DFT results

Compound, Space group, Case, Method, Density of states within about 0.4 eV of the Fermi energy [states/eV per atom]
La12AgAl3, P4/mmm, "neutral La vacancy (site 2 of 5), 32-atom cell", DFT-r2SCAN, 1.225